First-principles data

* C8H18As2O4 (C2/m): HSE06+D3 largest As–ligand distance in the first coordination shell 1.516 Å
* Ga4AlAs2Sb3 (Imm2), +1% biaxial strain in the (100) plane: HSE06 hybrid DFT largest As–ligand distance in the first coordination shell 2.520 Å, strain perpendicular to the (100) plane -0.465 %
* RhAs (Pnma), +1.6% uniaxial strain along [001]: r2SCAN meta-GGA largest As–ligand distance in the first coordination shell 2.664 Å, mean strain normal to the load axis -0.516 %
* MgSn2As2 (Cmc21), under uniaxial strain of -1% in the [100] direction: DFT (PBEsol) largest As–ligand distance in the first coordination shell 3.085 Å, mean strain normal to the load axis 0.470 %
* B6As5Sb (Cm), -2% biaxial strain in the (001) plane: HSE06 hybrid DFT largest As–ligand distance in the first coordination shell 2.094 Å, strain perpendicular to the (001) plane 0.926 %
* Pd2As (Cmc21), biaxial ε∥ = -1.2%, (001) plane: r2SCAN meta-GGA largest As–ligand distance in the first coordination shell 2.846 Å, strain perpendicular to the (001) plane 1.209 %
* chromium diarsenide (Pnn2), at 5 GPa: r2SCAN meta-GGA largest As–ligand distance in the first coordination shell 2.503 Å, (V − V0)/V0 -4.645 %